Calculations on the (210) surface of Sn3Sb2Se3 in Pm-3m with r2SCAN+rVV10 yield a surface energy per unit area of 0.44 J/m^2.
Calculations on the (10-10) surface of NbWMn4 in P63mc with r²SCAN yield a surface energy per unit area of 2.38 J/m^2.
Calculations on the (100) surface of Na3Ni7Al6O24 in Amm2 with r²SCAN yield a surface energy per unit area of 0.47 J/m^2.
Calculations on the (10-11) surface of Zr3Co3GaGe2 in P-62m with r²SCAN yield a surface energy per unit area of 2.09 J/m^2.